First-principles data

TiVNi2Si4 [P4/mmm, no. 123] by r2SCAN meta-GGA -> formation energy from the elements -0.42 eV/atom
Hg4C4PN7 [P1] by DFT-LDA -> directionally averaged hole effective mass (harmonic mean) 0.986 m₀